DFT results

O at a vacancy trap on the Ni sublattice of NiSi (Pnma, No. 62) (O coordinated by 3 Si) was studied in r²SCAN, where its lowest of the three local vibrational mode energies of O (host atoms fixed) equals 46 meV, its ħω_2 of O in the frozen host (ω_1 ≤ ω_2 ≤ ω_3) equals 60 meV and its highest vibrational mode energy ħω of O (host atoms fixed) equals 71 meV.